Calculated properties

HSE06 with spin–orbit coupling gives electrons as charge carriers in orthorhombic BaP4Te2 (Pnma, No. 62) a Seebeck coefficient (1e+18 cm⁻³ doping, 600 K) of -548 μV/K, a Seebeck coefficient (1e+19 cm⁻³ doping, 600 K) of -354 μV/K, a Seebeck coefficient (1e+20 cm⁻³ doping, 600 K) of -187 μV/K and a Seebeck coefficient (1e+21 cm⁻³ doping, 600 K) of -89 μV/K.

r2SCAN with spin–orbit coupling gives electrons in Ca3SnH2 (Cmcm) (remark: The undoped crystal's own electrons and holes change the coefficient by 10 μV/K or more up to 10¹⁸ per cm³ at 600 K and up to 10¹⁹ at 900 K, and the second set's often at heavier doping and lower temperature too. Those values hang on the gap, and on giving electrons and holes the same relaxation time. r2SCAN usually makes a gap too narrow. HSE06 gives these bands a gap of 0.51 eV) a Seebeck coefficient (1e+18 cm⁻³ doping, 600 K) of -266 μV/K, a Seebeck coefficient (1e+19 cm⁻³ doping, 600 K) of -262 μV/K and a Seebeck coefficient (1e+20 cm⁻³ doping, 600 K) of -103 μV/K.

HSE06 with spin–orbit coupling gives electrons as charge carriers in cubic Ca6HfO8 (Fm-3m, No. 225) a Seebeck coefficient (1e+18 cm⁻³ doping, 600 K) of -642 μV/K, a Seebeck coefficient (1e+19 cm⁻³ doping, 600 K) of -444 μV/K, a Seebeck coefficient (1e+20 cm⁻³ doping, 600 K) of -252 μV/K and a Seebeck coefficient (1e+21 cm⁻³ doping, 600 K) of -92 μV/K.

r2SCAN with spin–orbit coupling predicts that electrons as charge carriers in rhombohedral Sn3(PO4)F3 (R3, No. 146) has a Seebeck coefficient (1e+18 cm⁻³ doping, 600 K) of -762 μV/K, a Seebeck coefficient (1e+19 cm⁻³ doping, 600 K) of -563 μV/K, a Seebeck coefficient (1e+20 cm⁻³ doping, 600 K) of -365 μV/K and a Seebeck coefficient (1e+21 cm⁻³ doping, 600 K) of -172 μV/K.

r2SCAN with spin–orbit coupling gives electrons as charge carriers in cation-ordered orthorhombic zinc titanium nitride a Seebeck coefficient (1e+18 cm⁻³ doping, 600 K) of -665 μV/K, a Seebeck coefficient (1e+19 cm⁻³ doping, 600 K) of -468 μV/K, a Seebeck coefficient (1e+20 cm⁻³ doping, 600 K) of -276 μV/K and a Seebeck coefficient (1e+21 cm⁻³ doping, 600 K) of -131 μV/K.

r2SCAN with spin–orbit coupling predicts that holes in NH4Ge3O4(BO4) (P-1) (remark: The holes are so heavy that they may hop rather than move in bands, which the calculation assumes) has a Seebeck coefficient (1e+18 cm⁻³ doping, 600 K) of 775 μV/K, a Seebeck coefficient (1e+19 cm⁻³ doping, 600 K) of 576 μV/K, a Seebeck coefficient (1e+20 cm⁻³ doping, 600 K) of 377 μV/K and a Seebeck coefficient (1e+21 cm⁻³ doping, 600 K) of 174 μV/K.

HSE06 with spin–orbit coupling gives electrons as charge carriers in tetragonal ordered SrTe0.8Se0.2 (I4/mmm, No. 139) a Seebeck coefficient (1e+18 cm⁻³ doping, 600 K) of -566 μV/K, a Seebeck coefficient (1e+19 cm⁻³ doping, 600 K) of -368 μV/K, a Seebeck coefficient (1e+20 cm⁻³ doping, 600 K) of -182 μV/K and a Seebeck coefficient (1e+21 cm⁻³ doping, 600 K) of -54 μV/K.

HSE06 with spin–orbit coupling predicts that electrons in K2CuAs (Cmcm) has a Seebeck coefficient (1e+18 cm⁻³ doping, 600 K) of -516 μV/K, a Seebeck coefficient (1e+19 cm⁻³ doping, 600 K) of -322 μV/K, a Seebeck coefficient (1e+20 cm⁻³ doping, 600 K) of -153 μV/K and a Seebeck coefficient (1e+21 cm⁻³ doping, 600 K) of -54 μV/K.

r2SCAN with spin–orbit coupling gives p-type carriers in tetragonal Cu2GaAlSe4 (I-4, No. 82) (remark: The undoped crystal's own electrons and holes change the coefficient by 10 μV/K or more up to 10¹⁸ per cm³ at 900 K, and the second set's often at heavier doping and lower temperature too. Those values hang on the gap, and on giving electrons and holes the same relaxation time. r2SCAN usually makes a gap too narrow. HSE06 gives these bands a gap of 1.73 eV) a Seebeck coefficient (1e+18 cm⁻³ doping, 600 K) of 661 μV/K, a Seebeck coefficient (1e+19 cm⁻³ doping, 600 K) of 464 μV/K, a Seebeck coefficient (1e+20 cm⁻³ doping, 600 K) of 280 μV/K and a Seebeck coefficient (1e+21 cm⁻³ doping, 600 K) of 136 μV/K.

r2SCAN with spin–orbit coupling predicts that electrons as charge carriers in monoclinic SrCa3Sn4O12 (Pm, No. 6) has a Seebeck coefficient (1e+18 cm⁻³ doping, 600 K) of -468 μV/K, a Seebeck coefficient (1e+19 cm⁻³ doping, 600 K) of -274 μV/K and a Seebeck coefficient (1e+20 cm⁻³ doping, 600 K) of -107 μV/K.

HSE06 with spin–orbit coupling gives electrons as charge carriers in tetragonal Cu2BeSnTe4 (I-4, No. 82) a Seebeck coefficient (1e+18 cm⁻³ doping, 600 K) of -510 μV/K, a Seebeck coefficient (1e+19 cm⁻³ doping, 600 K) of -329 μV/K, a Seebeck coefficient (1e+20 cm⁻³ doping, 600 K) of -155 μV/K and a Seebeck coefficient (1e+21 cm⁻³ doping, 600 K) of -57 μV/K.

HSE06 with spin–orbit coupling predicts that p-type carriers in monoclinic Pb2CdUO6 (P21/c, No. 14) has a Seebeck coefficient (1e+18 cm⁻³ doping, 600 K) of 706 μV/K, a Seebeck coefficient (1e+19 cm⁻³ doping, 600 K) of 508 μV/K, a Seebeck coefficient (1e+20 cm⁻³ doping, 600 K) of 312 μV/K and a Seebeck coefficient (1e+21 cm⁻³ doping, 600 K) of 134 μV/K.